| Crystal | Symmetry | Case | Method | Remark | Result |
|---|---|---|---|---|---|
| LaAu₂(110) slab | Imma | d_slab = 3.9 Å | DFT-PBEsol | - | density of states within about 0.2 eV of the Fermi level 0.737 states/eV per atom |
| Ta₃Nb₂W₅ | P2/m | - | DFT-PBEsol | doubtful | density of states within about 0.2 eV of the Fermi level 0.645 states/eV per atom |
| V₂CGe | P6₃/mmc | - | DFT-HSE06 | - | density of states within about 0.2 eV of the Fermi level 0.417 states/eV per atom |
| Mg2Sc2Ag3 | R-3m | (0001) surface, 14.2 Å film | DFT-PBEsol | - | density of states within about 0.2 eV of the Fermi level 0.711 states/eV per atom |
| Mg₂PdSn₂(001) slab | I4₁/amd | d_slab = 9.8 Å | HISS | doubtful | density of states within about 0.2 eV of the Fermi level 0.349 states/eV per atom |
| CaMgLaAg(110) slab | P4mm | d_slab = 8.0 Å | r²SCAN+SOC | - | density of states within about 0.2 eV of the Fermi level 0.858 states/eV per atom |
| Pt₅Ag(100) slab | Cmmm | d_slab = 7.9 Å | DFT-PBEsol | - | density of states within about 0.2 eV of the Fermi level 1.354 states/eV per atom |
| U₂Ru₂Sn(100) slab | P4/mbm | d_slab = 3.7 Å | mBEEF | - | density of states within about 0.2 eV of the Fermi level 2.971 states/eV per atom |
| Hf4CN | I41md | (100) surface, 11.3 Å film | BEEF-vdW | - | density of states within about 0.2 eV of the Fermi level 0.662 states/eV per atom |
| ZrAu₂Al₂ | - | (100)-oriented film, with a thickness of about 8 Å | DFT-PBEsol | - | density of states within about 0.2 eV of the Fermi level 0.593 states/eV per atom |
| Cd₅HgO₆(010) slab | C2/m | d_slab = 15.0 Å | DFT-HSE06 | - | density of states within about 0.2 eV of the Fermi level 0.086 states/eV per atom |
| Mn₂CoZn(110) slab | F-43m | d_slab = 4.0 Å | DFT-HSE06 | doubtful | density of states within about 0.2 eV of the Fermi level 0.396 states/eV per atom; spin polarisation near the Fermi level -20.50 % |
| Sc2RuIr | Fm-3m | (110) surface, 9.0 Å film | DFT (LDA) | - | density of states within about 0.2 eV of the Fermi level 0.886 states/eV per atom |
| LaIr2GeSi | I4mm | (100) surface, 8.3 Å film | r²SCAN+SOC | - | density of states within about 0.2 eV of the Fermi level 0.435 states/eV per atom |
| RhPd₄Ni₄ | - | (100)-oriented film, around 8 Å in thickness, indices relative to the ordered structure's axes, outermost Ni exchanged for Pt | DFT-r2SCAN | - | density of states within about 0.2 eV of the Fermi level 0.909 states/eV per atom; spin polarisation near the Fermi level -53.67 %; largest spin moment on one atom 1.263 μB |
| YbIr | - | (110)-oriented film, ≈12 Å thick, Ir → Co substitution at the outermost Ir sites | HSE12 | - | density of states within about 0.2 eV of the Fermi level 0.271 states/eV per atom; spin polarisation near the Fermi level -2.75 %; largest spin moment on one atom 1.981 μB |
| RhIn₂ | I4/mcm | - | DFT-r2SCAN | - | density of states within about 0.2 eV of the Fermi level 0.457 states/eV per atom |
| RuPdGa₂ | Fm-3m | - | DFT-HSE06 | - | density of states within about 0.2 eV of the Fermi level 0.334 states/eV per atom; mean Fermi velocity 5.606 10⁵ m/s |
| MgHfZrPd(110) slab | P4mm | d_slab = 6.9 Å | HISS | - | density of states within about 0.2 eV of the Fermi level 0.670 states/eV per atom |
| UWC₂(001) slab | Pnma | d_slab = 16.5 Å | LDA+SOC | - | density of states within about 0.2 eV of the Fermi level 1.235 states/eV per atom |
| CrIr(101) slab | P4/mmm | d_slab = 4.3 Å | WC | - | density of states within about 0.2 eV of the Fermi level 1.009 states/eV per atom |
| yttrium hypocarbide(001) slab | Fd-3m | d_slab = 5.1 Å | DFT (LDA) | - | density of states within about 0.2 eV of the Fermi level 0.894 states/eV per atom |
| YPdAl(001) slab | Pnma | d_slab = 11.5 Å | r²SCAN+D3(BJ)-ATM | - | density of states within about 0.2 eV of the Fermi level 0.648 states/eV per atom |
| TiTaMo₂(001) slab | Cmcm | d_slab = 9.0 Å | HSE03 | - | density of states within about 0.2 eV of the Fermi level 0.822 states/eV per atom |
| Ti₅In₂Sn | I4/mmm | - | DFT (LDA) | - | density of states within about 0.2 eV of the Fermi level 1.075 states/eV per atom |
| Ca₃La₄(101) slab | I4/mmm | d_slab = 7.4 Å | DFT-PBEsol | doubtful | density of states within about 0.2 eV of the Fermi level 1.612 states/eV per atom |
| ScPt₂In | P4/mmm | - | DFT (LDA) | - | density of states within about 0.2 eV of the Fermi level 0.459 states/eV per atom; mean Fermi velocity 5.370 10⁵ m/s |
| tetragonal germanium monophosphide(110) slab | - | d_slab = 5.0 Å | DFT-PBEsol | doubtful | density of states within about 0.2 eV of the Fermi level 0.391 states/eV per atom |
| TiAl₈(001) slab | I4/mmm | d_slab = 7.8 Å | DFT-r2SCAN | - | density of states within about 0.2 eV of the Fermi level 0.602 states/eV per atom |
| Ag₅Sn(100) slab | Cmmm | d_slab = 8.4 Å | WC | - | density of states within about 0.2 eV of the Fermi level 0.282 states/eV per atom |
| PdPtSb₂(10-10) slab | P-3m1 | d_slab = 14.3 Å | DFT-HSE06 | - | density of states within about 0.2 eV of the Fermi level 0.312 states/eV per atom |
| ZrPd2Cu | - | (100) film, about 8 Å thick ({110} on the underlying tetragonal axes), with Ni for the outermost Cu | DFT-r2SCAN | doubtful | density of states within about 0.2 eV of the Fermi level 0.856 states/eV per atom |